| Compound | Space group | System | Theory | Remark | Result |
|---|---|---|---|---|---|
| TiTaN2 | I41/amd | In migration by the vacancy mechanism, an ordered alloy, on N's site, paired with a vacancy of N | r²SCAN | not checked against measurements; activation energies built on it missed their lab check | Em along [010] 2.29 eV; upper bound on the barrier to 3D long-range migration, Em 2.37 eV; maximum saddle-point energy of the dopant-moving jumps, with the lowest dopant–vacancy pair as zero 0.87 eV |
| cubic OsAl | Pm3̄m | vacancy-assisted Na migration, substituting for Os, as a complex with a vacant Os site | r²SCAN | not checked against measurements; an upper bound; activation energies built on it missed their lab check | 3D migration barrier 3.02 eV; maximum saddle-point energy of the dopant-moving jumps, with the lowest dopant–vacancy pair as zero 0.81 eV |